{"formula": "Ru6CoCu", "sg": "Pm-3", "xc": "LAK", "density of electronic states g(E) within roughly 0.2 eV on either side of the Fermi level [states/eV per atom]": 1.060, "spin polarization near EF [%]": 2.25, "largest on-site spin moment [Bohr magnetons]": 2.083}